First-principles data

Q: What does r2SCAN give for CaRh2O4 [Pnma]?
A: The electronic dielectric constant is 7.86, the ionic dielectric constant ε$_{ion}$ is 5.00, the refraction index is 2.80, the birefringence is 0.181, the reflectance in the transparent region below the gap is 0.225 and the electronic dipole polarizability is 12.6 Å³ per formula unit.

Task: estimate the r2SCAN result for monoclinic cesium hydrogen sulfate.
Answer: electronic dielectric constant 2.27, ionic dielectric constant ε$_{ion}$ 3.23, refraction index 1.51, birefringence 0.041, reflectance in the transparent region below the gap 0.041 and electronic dipole polarizability 8.18 Å³ per formula unit

Q: What does HSE06 give for cadmium beryllium telluride (CdBeTe$_2$) [Pna2$_1$]?
A: The electronic dielectric constant is 7.03, the refraction index is 2.65, the birefringence is 0.062, the reflectance in the transparent region below the gap is 0.205 and the electronic dipole polarizability is 17.7 Å³ per formula unit.

Task: estimate the HSE06 result for scheelite-type HfSiO4 [I41/a].
Answer: electronic dielectric constant 3.86, refraction index 1.96, birefringence 0.012, reflectance in the transparent region below the gap 0.106 and electronic dipole polarizability 6.78 Å³ per formula unit
In experiments on HfSiO4 (phase not stated), the electronic permittivity is 3.8.

Q: What does HSE06 give for Ag4MgF6 [P4/mnc]?
A: The electronic dielectric constant is 2.88, the refraction index is 1.70, the birefringence is 0.036, the reflectance in the transparent region below the gap is 0.067 and the electronic dipole polarizability is 14.0 Å³ per formula unit.

Task: estimate the HSE06 result for cubic Co$_3$O$_4$.
Answer: electronic dielectric constant 5.86, refraction index 2.42, birefringence 0.000, reflectance in the transparent region below the gap 0.172 and electronic dipole polarizability 9.75 Å³ per formula unit

Task: estimate the r2SCAN result for Y$_3$Si$_6$N$_{11}$ [P4bm].
Answer: electronic dielectric constant 4.83, ionic dielectric constant ε$_{ion}$ 8.84, refraction index 2.20, birefringence 0.047, reflectance in the transparent region below the gap 0.140 and electronic dipole polarizability 31.8 Å³ per formula unit

Q: What does HSE06 give for calcium lanthanum telluride (CaLa$_2$Te$_4$) [I$\bar{4}$2d]?
A: The electronic dielectric constant is 9.28, the refraction index is 3.05, the birefringence is 0.023, the reflectance in the transparent region below the gap is 0.256 and the electronic dipole polarizability is 39.3 Å³ per formula unit.